Relaxed structures from a DFT study of the gas-phase oxidative addition IrCp + HI → IrHCpI

They can include metastable forms and fragments. Learned potentials proposed many of the starting structures.

A free molecule (5 C, 6 H, 1 I and 1 Ir atoms, singlet), relaxed in ωB97X-D3(BJ):
13
pbc="F F F"
Ir 1.081 0.039 -0.37
C -0.878 -1.055 -0.299
H -1.059 -2.009 -0.791
C -0.438 -0.867 1.014
H -0.21 -1.648 1.738
C -0.217 0.561 1.212
H 0.132 1.023 2.135
C -0.639 1.258 0.034
H -0.652 2.335 -0.115
C -0.942 0.254 -0.942
H -1.251 0.437 -1.97
H 2.045 1.213 -0.867
I 3.028 -1.54 -0.778

The reactants' complex (5 C, 6 H, 1 I and 1 Ir atoms, triplet), relaxed in ωB97X-D3(BJ):
13
pbc="F F F"
Ir -0.209 0.213 -1.004
C 1.259 0.22 0.718
H 2.335 0.354 0.62
C 0.287 1.267 0.848
H 0.498 2.334 0.899
C -1.01 0.652 0.982
H -1.951 1.173 1.153
C -0.83 -0.771 0.934
H -1.615 -1.519 1.029
C 0.565 -1.029 0.757
H 1.024 -2.014 0.683
I 0.123 -0.94 -3.244
H -0.475 0.059 -4.377
